DFT results

| Compound | Case | Functional | Remark | Calculated band gap (counting any defect levels) [eV] |
|---|---|---|---|---|
| h-BN-like Al0.83Sc0.17N with 33.3% Ga substitution on the cation sublattice, layers constrained to be planar | cell and ions relaxed to zero stress, single Al24Ga16Sc8N48 SQS cell | HSE06 on r2SCAN+rVV10 geometries | this method missed its lab check | 3.54 |